First-principles data

SiF2* dissociation to SiF* + F* on Ni-terminated δ-Ni2Si(100) (cell axes ordered b < a < c) | harmonic transition-state theory on rev-vdW-DF2 (remark: this method missed its lab check on barriers) | log10 of the forward rate constant in s⁻¹ (200 °C): 3.1 | log10 of the forward rate constant in s⁻¹ (300 °C): 4.8 | log10 of the forward rate constant in s⁻¹ (400 °C): 5.9 | log10 of the backward rate constant in s⁻¹ (300 °C, per site at unit coverages): 9.3 | log10 of the reaction probability per collision from the gas (300 °C): 0.0
the reaction BH2Cl* → BH2* + Cl* on Cu(111) | harmonic transition-state theory on rev-vdW-DF2 (remark: this method missed its lab check on barriers) | log10 of the forward rate constant in s⁻¹ (200 °C): 9.8 | log10 of the forward rate constant in s⁻¹ (300 °C): 10.3 | log10 of the forward rate constant in s⁻¹ (400 °C): 10.7 | log10 of the backward rate constant in s⁻¹ (300 °C, per site at unit coverages): 10.5 | log10 of the reaction probability per collision from the gas (300 °C): 0.0
PH3* → PH2* + H* on Al/Co-terminated CoAl(110) | harmonic transition-state theory on r2SCAN+rVV10//rev-vdW-DF2 (remark: the same calculation in rev-vdW-DF2 missed its lab check on barriers; the saddle is mainly another motion than the bond's breaking; the slab's lower magnetic state isn't used) | log10 of the forward rate constant in s⁻¹ (200 °C): 11.5 | log10 of the forward rate constant in s⁻¹ (300 °C): 11.5 | log10 of the forward rate constant in s⁻¹ (400 °C): 11.6 | log10 of the backward rate constant in s⁻¹ (300 °C, per site at unit coverages): 1.0 | log10 of the reaction probability per collision from the gas (300 °C): 0.0
reaction Al(N(CH3)2)(Me-amd)* → Al(Me-amd)* + N(CH3)2* on Al-terminated RuAl(100), Me-amd: N,N'-dimethylacetamidinate | harmonic transition-state theory on RPBE//rev-vdW-DF2 | log10 of the forward rate constant in s⁻¹ (200 °C): 5.4 | log10 of the forward rate constant in s⁻¹ (300 °C): 6.9 | log10 of the forward rate constant in s⁻¹ (400 °C): 8.0 | log10 of the backward rate constant in s⁻¹ (300 °C, per site at unit coverages): 9.4